Simulation summary

When a (1 0 2) slab of tetragonal MgHgCd2S4 (I-42m, #121) is calculated with r²SCAN+rVV10, the surface formation energy is 0.6 J m⁻².
When a (0 0 1) slab of tetragonal Zr2Co2SnTe (I-42d, #122) (without spin polarization) is calculated with r²SCAN+rVV10, the surface formation energy is 2.2 J m⁻².
When a (20-23) slab of hexagonal Ti5PS4 (P-6m2, #187) is calculated with DFT-PBEsol, the surface formation energy is 1.8 J m⁻².
When the (11-20) surface of RhIrSe3 (R3c) is calculated with r²SCAN+rVV10, the surface formation energy is 1.2 J m⁻².
When the (201) surface of Be2PdO3 (P42/mmc) is calculated with DFT-r2SCAN (remark: may be polar), the surface formation energy is 1.4 J m⁻².
We ran DFT-r2SCAN on a (3 1 0) slab of tetragonal Na3BeF5 (I4/mcm, #140) (remark: perhaps lowered by a distortion) and found that its surface formation energy is 0.5 J m⁻².
We ran DFT-r2SCAN on a (1 0 1) slab of orthorhombic MgSb2Se4 (Pnma, #62) and found that its surface formation energy is 0.2 J m⁻².
We ran DFT-r2SCAN on a (1 0 2) slab of tetragonal Lu5Zr3Co16 (P-4m2, #115) and found that its surface formation energy is 2.0 J m⁻².